CuCl (space group Pa-3); r2SCAN; vibrational free energy (50 K) 26 meV/atom; vibrational free energy (100 K) 21 meV/atom; vibrational free energy (200 K) -3 meV/atom; vibrational free energy (298 K) -37 meV/atom; vibrational free energy (600 K) -186 meV/atom; vibrational free energy (1000 K) -443 meV/atom
BaTlAsS₄ (space group P2₁/m); r2SCAN+rVV10; vibrational free energy (50 K) 30 meV/atom; vibrational free energy (100 K) 24 meV/atom; vibrational free energy (200 K) -1 meV/atom; vibrational free energy (298 K) -36 meV/atom; vibrational free energy (600 K) -185 meV/atom; vibrational free energy (1000 K) -443 meV/atom
Hf (space group P6/mmm), at 300 K; r2SCAN; frequency below which heat is carried (50%) 93 cm-1; frequency below which heat is carried (90%) 122 cm-1
Ba2CaP2 (space group P21/c); r2SCAN+rVV10; rms displacement along one axis at 298 K (Ba) 0.127 Å; rms displacement along one axis at 298 K (Ca) 0.113 Å; rms displacement along one axis at 298 K (P) 0.123 Å